Calculated properties

- Ba4N2HCl in R-3m: r2SCAN orientationally averaged effective hole mass (harmonic average) 1.580 m_0
- Hg$_{3}$Be$_{2}$S$_{5}$ in R3m, uniaxial strain ε = -3% along [0001]: r2SCAN orientationally averaged effective hole mass (harmonic average) 0.309 m_0, elastic strain energy 7.105 meV atom⁻¹, uniaxial stress (+ tensile, − compressive) -3.466 GPa
- ordered RbMg$_{0.5}$Cd$_{0.5}$F$_{3}$ in Fm$\bar{3}$m, biaxially strained by -2% in the (001) plane: HSE06 (remark: doubtful: two programs disagree under PBEsol) orientationally averaged effective hole mass (harmonic average) 5.827 m_0
- C6H2B2Cl2Se4 in P-1: rVV10 (remark: doubtful) orientationally averaged effective hole mass (harmonic average) 2.799 m_0